Crystal & Symmetry & Case & Functional & Remark & Result \\
\hline
RaSr$_{2}$PdO$_{5}$ & #71 & +1.6% uniaxial strain along [010] & PET-MAD-S 1.6 (machine-learned potential) & - & strain energy 1.951 meV atom⁻¹; σ (uniaxial, tension positive) 2.489 GPa \\
Ta$_{5}$Rh & #65 & +3% uniaxial strain along [100] & PET-OMAD-S (machine-learned potential) & - & strain energy 5.527 meV atom⁻¹; σ (uniaxial, tension positive) 3.503 GPa \\
SrCF & #12 & -4.5% biaxial strain in the (001) plane, other dimensions held & WC & - & strain energy 35.57 meV atom⁻¹; direction-averaged in-plane stress σ$_{ip}$ (positive for tension) -8.061 GPa \\
Cu$_{2}$Al$_{5}$ & #139 & -2.25% biaxial strain in the (100) plane, other dimensions held & EAM (force field) & - & strain energy 13.72 meV atom⁻¹; direction-averaged in-plane stress σ$_{ip}$ (positive for tension) -7.062 GPa \\
Au$_{6}$In$_{5}$Bi & #155 & +4.5% uniaxial strain along [1-100] & HSE12 & doubtful & strain energy 5.270 meV atom⁻¹ \\
wurtzite CdTe & P63mc & +1.6% biaxial strain in the (10-10) plane, other dimensions held & bond-order (force field) & - & strain energy 4.441 meV atom⁻¹; direction-averaged in-plane stress σ$_{ip}$ (positive for tension) 1.264 GPa \\
Co3GaAl2In & C2/m & -4.5% biaxial strain in the (001) plane & PET-OMat-S (machine-learned potential) & - & strain energy 57.95 meV atom⁻¹; direction-averaged in-plane stress σ$_{ip}$ (positive for tension) -16.06 GPa \\
Ca3Mg2Au2P4 & P-3m1 & +1.2% shear strain between [0001] and [1-100] & GAM & - & strain energy 0.264 meV atom⁻¹; shear stress τ 0.334 GPa \\
Y2Zr2O7 & Fd-3m & +3.6% uniaxial strain along [001] & r²SCAN & - & strain energy 13.60 meV atom⁻¹; σ (uniaxial, tension positive) 9.502 GPa \\
L12 Fe$_{3}$Pt & - & +3% uniaxial strain along [110] & r²SCAN & doubtful & strain energy -17.17 meV atom⁻¹ \\
delafossite CuAlO2 & R-3m & +1% uniaxial strain along [0001] & PET-MAD-S 1.6 (machine-learned potential) & - & strain energy 1.640 meV atom⁻¹; σ (uniaxial, tension positive) 5.321 GPa \\
zircon scandium vanadate & - & +3% biaxial strain in the (110) plane, other dimensions held & r²SCAN & doubtful: two programs disagree under PBEsol & strain energy 22.18 meV atom⁻¹ \\